Calculated properties

Within r2SCAN+rVV10, from the optical spectrum, SnBi8Se (R-3m) is found to have a plasma frequency of the Drude term of 2.07 eV.

Within HSE, monoclinic TiAgLiO3 (C2/m, No. 12) is found to have an optical dielectric constant of 5.25, a frequency of the lowest-lying optic mode at the zone centre of 30 1/cm and an ω_max(Γ) with LO–TO splitting of 760 1/cm.

Within r²SCAN, the (110) surface plane of tetragonal Nb2TaB2 (P4/mbm, No. 127) is found to have a surface energy σ of 3.43 J m-2.

cubic ScPdTe (F-43m, No. 216) (wavelength: 633, thickness: 10) was studied in r2SCAN, for the best-conducting or the mean polarisation (remark: above a zero of ε1 at 1.75 eV that is too damped to count), where its energy of the lowest-lying plasmon mode for the most conducting or the mean polarization equals 13.23 eV.

antiperovskite Li3HTe (temperature: 900, bands: hse06, carriers: holes, doping: 19) was studied in strained cells' levels (r2SCAN, without spin-orbit coupling), where its valence-band deformation potential equals 3.5 eV.

hexagonal Sn2AlFe3 (P6/mmm, No. 191) was studied in r²SCAN, where its calculated E_gap equals 0.00 eV.

Within TASK, zinc blende boron monoarsenide is found to have a calculated difference between the minimum direct gap and the fundamental gap with the TASK functional of 1.89 eV.

orthorhombic BeCdSi2N4 (Pmn21, No. 31) was studied in r2SCAN+rVV10, where its bulk modulus K equals 192 GPa.

Within Boltzmann equation in r2SCAN, ThRu4As10P2 (C2/m) (temperature: 300) is found to have a directionally averaged lattice thermal conductivity κL at 300 K from the r2SCAN phonon BTE of 5.27 W m-1 K-1, a lattice thermal conductivity along the least conductive direction at 300 K (BTE, r2SCAN) of 5.06 W m-1 K-1, a max-to-min anisotropy ratio of the phonon thermal conductivity at 300 K from r²SCAN BTE calculations of 1.08, a r2SCAN BTE mode-averaged phonon linewidth normalized by frequency at 300 K of 0.65 % and a wave-like tunneling fraction of the lattice thermal conductivity at 300 K from the Boltzmann transport equation with r2SCAN of 3.64 %.

Li2CuVSe2S2 (Pmm2) was studied in r²SCAN, where its κ_lat along the a axis at 300 K from the phonon Boltzmann equation in r2SCAN equals 2.11 W m-1 K-1, its b-axis κl at T = 300 K obtained by solving the BTE with the r²SCAN functional equals 1.91 W m-1 K-1, its c-axis phonon thermal conductivity κph at T = 300 K (Boltzmann transport equation, r²SCAN meta-GGA) equals 8.83 W m-1 K-1, its cutoff MFP giving half of the total lattice thermal conductivity at 300 K by the BTE with the r2SCAN meta-GGA equals 35.4 nm, its isotropic average of the lattice thermal conductivity tensor at 300 K without isotopic disorder (phonon Boltzmann equation, r2SCAN meta-GGA) equals 4.42 W m-1 K-1 and its τ_4ph⁻¹/τ_tot⁻¹ for heat-carrying modes (r2SCAN-BTE, T = 300 K) equals 23.3 %.

The (11-20) surface plane of rhombohedral Nb3TiLaSr3O12 (R-3m, No. 166) was studied in r²SCAN, where its surface energy σ equals 1.36 J m-2.

Within r²SCAN, monoclinic Be4Ba3Si4B4O21 (P21, No. 4) is found to have a low-frequency dielectric constant of 9.1.

Within r²SCAN, monoclinic YCa2C6 (C2/m, No. 12) is found to have a cell volume per atom of 15.0 Å³ per atom.

Within r2SCAN+rVV10, monoclinic Hg4As6O11 (C2/c, No. 15) is found to have a total magnetic moment per atom of 0.00 μ_B/atom.

MgGe2Br6 (Pa-3) was studied in HSE, where its dominant Raman peak frequency from the HSE06 hybrid functional equals 232 1/cm, its HSE06 differential Raman cross section per unit volume of the most intense peak above 50 cm⁻¹ equals 183.5 10⁻⁹ per cm and steradian, its total Raman dS/dΩ (HSE06, non-LO modes with ω > 50 cm⁻¹) equals 620.3 10⁻⁹ per cm and steradian, its area of the dominant Raman line normalised to that of the whole spectrum, from the HSE06 hybrid functional equals 30 % and its highest Γ-point phonon frequency without LO–TO splitting (HSE06) equals 249 1/cm.

Within r²SCAN, MnCo2 (I4/mmm) is found to have a heat of formation of -0.14 eV per atom.

Within HSE, rhombohedral Freon 13 (R3m, No. 160) is found to have a calculated Eg^dir of 8.77 eV.

trigonal WBSe2S (P3m1, No. 156) (carriers: holes) was studied in a thermal average over PBEsol's bands (fitted to HSE06's, with spin-orbit coupling), where its HSE06 hole conductivity mass m*_cond equals 0.618 m_0.

beta-diarsenic tritelluride (R-3m, No. 166) was studied in r2SCAN+rVV10, where its mass density equals 6.24 g/cm³, its energy relative to the most stable decomposition products equals 17 meV/atom and its crystal binding energy relative to isolated atoms equals 2.72 eV per atom. Measurements on As2Te3 (C2/m) find a cohesive energy of 2.64 eV per atom (heats of formation). Measurements on As2Te3 (monoclinic, C2/m) find a density of 6.25 g/cm³.

The (102) surface plane of tetragonal Ga2MgSiAs4 (I-4, No. 82) was studied in r2SCAN+rVV10, where its surface energy σ equals 0.81 J m-2.

Within HSE, HgAs2 (Pna21) is found to have a calculated Eg^dir of 0.96 eV.

Within r²SCAN, trigonal Sr2Cs2SbAsO6 (P-3, No. 147) is found to have a mass density of 4.71 g/cm³, an energy relative to the most stable decomposition products of -14 meV/atom and a crystal binding energy relative to isolated atoms of 4.47 eV per atom.

Within Boltzmann equation in PET-MAD, on a structure that the potential relaxed and DFT didn't, trigonal GaInCu2O4 (P-3m1, No. 164) (temperature: 300) is found to have a MLIP-BTE fraction of phonon thermal conductivity arising from intermode tunneling at 300 K of 2.06 %, a four-phonon scattering fraction for heat-carrying phonons at 300 K (BTE, MLIP) of 13.5 %, a MLIP-BTE mean free path Λ50 at 50% thermal conductivity accumulation at 300 K of 68.7 nm, a lattice thermal conductivity κa at 300 K (Boltzmann transport, ML potential) of 8.59 W m-1 K-1, a phononic thermal conductivity κph parallel to the crystallographic b axis at 300 K from the BTE with a machine learning potential (MLP) of 8.59 W m-1 K-1 and a c-axis lattice thermal conductivity at 300 K from the Boltzmann transport equation with a machine-learned potential of 19.23 W m-1 K-1.

Within MPB, on r2SCAN with the gap of HSE06, LaMg5Sb9Se9S11 (Cm) is found to have a min. pitch of two adjacent waveguides operating at 1310 nm of 1112 nm.